Compound  Symmetry  Case  Theory  Remark  Result
LaCu<sub>2</sub>P<sub>2</sub>  I4/mmm, tetragonal  (100) surface, 11.6 Å film  PBEsol  -  surface energy γ 1.3 J m-2
Sn<sub>2</sub>Pt<sub>3</sub>S<sub>3</sub>Se<sub>7</sub>  P3m1, trigonal  -  TM  -  electronic DOS in a window of about ±0.4 eV centered on the Fermi energy 0.167 states/eV per atom
Rb<sub>2</sub>MgMnF<sub>6</sub>  P4/mmm, tetragonal  -  r2SCAN  not the ground state  total magnetic moment per atom 0.5 μB/atom
Zr<sub>3</sub>W<sub>3</sub>Al<sub>2</sub>C<sub>4</sub>  P3m1, trigonal  neutral antisite W on the Zr sublattice (W<sub>Zr</sub>) (site 3 of 3), 48-atom cell, from the pure elements  r2SCAN  -  formation enthalpy 2.9 eV
MnFeGe  Pnma, orthorhombic  (100) surface, 12.8 Å film  PBEsol  -  vacuum work function 3.9 eV
ScHfP<sub>2</sub>  I4<sub>1</sub>/amd, tetragonal  (110) surface, 3.7 Å film  HSE06  doubtful  electronic DOS in a window of about ±0.2 eV centered on the Fermi energy 0.367 states/eV per atom
YAuSi  P63mc  -  LDA  doubtful: it includes the strain energy of another functional's geometry  heat of formation -0.9 eV per atom
Mn<sub>3</sub>FeB<sub>3</sub>C  Pm, monoclinic  -  PBEsol  -  volume per atom 8 A^3/atom
In2CrTeO8  #65  -  PBEsol+DMFT  -  largest persistent d-electron local moment in the paramagnet 2.032 μ_B; maximum equal-time d-shell moment 2.363 μ_B
Nb<sub>3</sub>IrPt<sub>2</sub>  P4/mmm, tetragonal  (101) surface, 10.9 Å film  r2SCAN+SOC  -  vacuum work function 4.5 eV
Cr<sub>5</sub>Ir<sub>4</sub>  I4/mmm, tetragonal  -  MACE-MPA-0 (machine-learned potential)  -  B<sub>0</sub> 197 GPa
CaYTeSe  R3m, rhombohedral  -  PET-OMAD-S (machine-learned potential)  -  isotropic shear modulus μ (Hill approximation) 31.11 GPa; VRH Young's modulus 78.59 GPa; second-order elastic constant C<sub>11</sub> 94.70 GPa; second-order elastic constant C<sub>12</sub> 24.69 GPa; second-order elastic constant C<sub>13</sub> 44.67 GPa; second-order elastic constant C<sub>33</sub> 80.05 GPa
Mn5Si3-type Zr<sub>5</sub>Si<sub>3</sub>  P6<sub>3</sub>/mcm, hexagonal  Cd atom occupying a Si lattice site (Cd<sub>Si</sub>), 1 in 12  PBEsol  -  substitution energy E<sub>sub</sub> 2.6 eV
SrZn2F6  P-31m  (11-20) surface, 5.3 Å film  HSE06  -  valence band maximum below the vacuum level 9.5 eV
TiHf<sub>6</sub>Zr<sub>2</sub>  Amm2, orthorhombic  -  AM05  -  heat of formation 0.0 eV per atom
YFe<sub>4</sub>Ni<sub>8</sub>  C2/m, monoclinic  neutral Ni vacancy (V<sub>Ni</sub>) (14-fold site), 26-atom cell, from the pure elements  PBEsol  doubtful: it relaxed to a cell whose proportions differ from the given one's by over 8%  formation enthalpy 1.9 eV